Compound & Symmetry & System & Theory & Remark & Result \\
\hline
baddeleyite-type HfO$_{2}$ & - & Ru$_\text{Hf}$ defect, global-minimum configuration found for each charge state & DFT (r2SCAN) & the supercell may bias an open shell's anisotropy; not checked against measurements & lowest eigenvalue of the elastic dipole tensor in charge state 0 (positive for lattice expansion) -9.3 eV; second-largest principal component of the elastic dipole tensor for charge state 0 (positive if the defect expands the lattice) -1.5 eV; largest eigenvalue of the defect force-dipole tensor at charge 0 (positive when the defect expands the lattice) 1.4 eV \\
C16 CuAl$_{2}$ & - & Pd$_\text{Cu}$ defect & RPBE & not checked against measurements & lowest principal value of the force dipole tensor (positive when it dilates the crystal) 2.3 eV; second-largest principal component of the elastic dipole tensor (positive if the defect expands the lattice) 2.3 eV; largest eigenvalue of the defect force-dipole tensor (positive when the defect expands the lattice) 3.5 eV \\
diamond cubic Si & Fd-3m & C on Si's site next to interstitial Cl, in its lowest form at each charge & hybrid DFT (HSE06) & - & lowest principal value of the elastic dipole tensor for q = +1, E$_{F}$ = E$_{VBM}$ (positive = expansive) -10.5 eV; middle of the three eigenvalues of the elastic dipole P, charge state q = +1, Fermi level pinned at the VBM, P > 0 for expansion -9.6 eV; largest principal value of the elastic dipole tensor in charge state +1 with the Fermi level at the VBM (positive for lattice expansion) 11.7 eV \\
alpha-MoSi2 & I4/mmm & Cd on Mo's site & DFT (PBEsol) & not checked against measurements & lowest principal value of the force dipole tensor (positive when it dilates the crystal) 7.9 eV; second-largest principal component of the elastic dipole tensor (positive if the defect expands the lattice) 14.0 eV; largest eigenvalue of the defect force-dipole tensor (positive when the defect expands the lattice) 14.0 eV \\
wurtzite GaN & - & Cl$_\text{N}$ defect, global-minimum configuration found for each charge state & DFT (r2SCAN) & not checked against measurements & lowest principal value of the elastic dipole tensor for q = +2, E$_{F}$ = E$_{VBM}$ (positive = expansive) 14.2 eV; middle of the three eigenvalues of the elastic dipole P, charge state q = +2, Fermi level pinned at the VBM, P > 0 for expansion 20.5 eV; largest principal value of the elastic dipole tensor in charge state +2 with the Fermi level at the VBM (positive for lattice expansion) 20.5 eV \\
diamond-cubic Ge & Fd$\bar{3}$m & Be$_\text{i}$ defect, at the lowest point of the migration energy curve & hybrid DFT (HSE06) & the same calculation in r2SCAN missed its lab check & lowest principal value of the elastic dipole tensor for q = +2, E$_{F}$ = E$_{VBM}$ (positive = expansive) 4.3 eV; middle of the three eigenvalues of the elastic dipole P, charge state q = +2, Fermi level pinned at the VBM, P > 0 for expansion 4.3 eV; largest principal value of the elastic dipole tensor in charge state +2 with the Fermi level at the VBM (positive for lattice expansion) 7.6 eV \\
Mo & Im$\bar{3}$m & Zn$_\text{Mo}$-Vac$_\text{Mo}$ pair, at the lowest point of the migration energy curve & DFT (PBEsol) & this method missed its lab check & lowest principal value of the force dipole tensor (positive when it dilates the crystal) -14.2 eV; second-largest principal component of the elastic dipole tensor (positive if the defect expands the lattice) -12.4 eV; largest eigenvalue of the defect force-dipole tensor (positive when the defect expands the lattice) -12.4 eV \\
zinc-blende InP & F-43m & O on P's site next to a vacancy of In, in its lowest form at each charge & hybrid DFT (HSE06) & - & lowest principal value of the elastic dipole tensor for q = -2, E$_{F}$ = E$_{VBM}$ (positive = expansive) -16.4 eV; middle of the three eigenvalues of the elastic dipole P, charge state q = -2, Fermi level pinned at the VBM, P > 0 for expansion -16.4 eV; largest principal value of the elastic dipole tensor in charge state -2 with the Fermi level at the VBM (positive for lattice expansion) -9.2 eV \\
HfZrO$_{4}$ & Pc & O$_\text{i}$-O$_\text{i}$ pair, chemically ordered alloy, most stable configuration at every charge state & DFT (r2SCAN) & not checked against measurements & lowest principal value of the elastic dipole tensor for q = +2, E$_{F}$ = E$_{VBM}$ (positive = expansive) 12.6 eV; middle of the three eigenvalues of the elastic dipole P, charge state q = +2, Fermi level pinned at the VBM, P > 0 for expansion 22.6 eV; largest principal value of the elastic dipole tensor in charge state +2 with the Fermi level at the VBM (positive for lattice expansion) 34.7 eV \\
bixbyite In$_{2}$O$_{3}$ & Ia$\bar{3}$ & Si$_\text{In}$-Vac$_\text{In}$ pair, global-minimum configuration found for each charge state & hybrid DFT (HSE06) & not checked against measurements & lowest principal value of the elastic dipole tensor for q = -2, E$_{F}$ = E$_{VBM}$ (positive = expansive) -8.7 eV; middle of the three eigenvalues of the elastic dipole P, charge state q = -2, Fermi level pinned at the VBM, P > 0 for expansion 1.8 eV; largest principal value of the elastic dipole tensor in charge state -2 with the Fermi level at the VBM (positive for lattice expansion) 12.7 eV \\
anatase TiO$_{2}$ & - & Si$_\text{i}$ defect, at the lowest point of the migration energy curve & DFT (r2SCAN) & not checked against measurements & lowest principal value of the elastic dipole tensor for q = +4, E$_{F}$ = E$_{VBM}$ (positive = expansive) 15.5 eV; middle of the three eigenvalues of the elastic dipole P, charge state q = +4, Fermi level pinned at the VBM, P > 0 for expansion 18.9 eV; largest principal value of the elastic dipole tensor in charge state +4 with the Fermi level at the VBM (positive for lattice expansion) 19.5 eV \\
4H-SiC & - & F$_\text{i}$-F$_\text{i}$ pair, global-minimum configuration found for each charge state & DFT (r2SCAN) & the pair may not be bound; not checked against measurements & lowest principal value of the elastic dipole tensor for q = -2, E$_{F}$ = E$_{VBM}$ (positive = expansive) 21.7 eV; middle of the three eigenvalues of the elastic dipole P, charge state q = -2, Fermi level pinned at the VBM, P > 0 for expansion 22.0 eV; largest principal value of the elastic dipole tensor in charge state -2 with the Fermi level at the VBM (positive for lattice expansion) 33.4 eV \\
sinoite (Si$_{2}$N$_{2}$O) & - & Al$_\text{Si}$ defect, global-minimum configuration found for each charge state & DD-r2SCAN & the supercell may bias an open shell's anisotropy; not checked against measurements & lowest eigenvalue of the elastic dipole tensor in charge state 0 (positive for lattice expansion) 2.9 eV; second-largest principal component of the elastic dipole tensor for charge state 0 (positive if the defect expands the lattice) 6.3 eV; largest eigenvalue of the defect force-dipole tensor at charge 0 (positive when the defect expands the lattice) 8.9 eV \\
monoclinic Ga$_{2}$O$_{3}$ & - & Cr$_\text{Ga}$ defect, global-minimum configuration found for each charge state & DFT (r2SCAN) & the supercell may bias an open shell's anisotropy; not checked against measurements & lowest eigenvalue of the elastic dipole tensor in charge state 0 (positive for lattice expansion) -0.1 eV; second-largest principal component of the elastic dipole tensor for charge state 0 (positive if the defect expands the lattice) 0.3 eV; largest eigenvalue of the defect force-dipole tensor at charge 0 (positive when the defect expands the lattice) 0.6 eV \\
2H-AlN & - & B$_\text{Al}$-C$_\text{N}$ pair, global-minimum configuration found for each charge state & hybrid DFT (HSE06) & not checked against measurements & lowest eigenvalue of the elastic dipole tensor in charge state 0 (positive for lattice expansion) -12.1 eV; second-largest principal component of the elastic dipole tensor for charge state 0 (positive if the defect expands the lattice) -7.5 eV; largest eigenvalue of the defect force-dipole tensor at charge 0 (positive when the defect expands the lattice) -5.7 eV \\
MgO & Fm$\bar{3}$m & Zr$_\text{Mg}$ defect, global-minimum configuration found for each charge state & DFT (r2SCAN) & the supercell may bias an open shell's anisotropy; not checked against measurements & lowest eigenvalue of the elastic dipole tensor in charge state 0 (positive for lattice expansion) 10.1 eV; second-largest principal component of the elastic dipole tensor for charge state 0 (positive if the defect expands the lattice) 10.1 eV; largest eigenvalue of the defect force-dipole tensor at charge 0 (positive when the defect expands the lattice) 13.1 eV \\